Calculated properties

| Formula | Space group | System | Theory | Density of states within about 0.2 eV of the Fermi level [states/eV per atom] | Energy relative to the unstrained cell [meV/atom] | Mean in-plane stress, positive in tension [GPa] |
|---|---|---|---|---|---|---|
| beta-SrSi₂ | I4₁/amd | under biaxial strain of -0.75% in the (001) plane | PBEsol | 0.273 | 0.951 | -0.869 |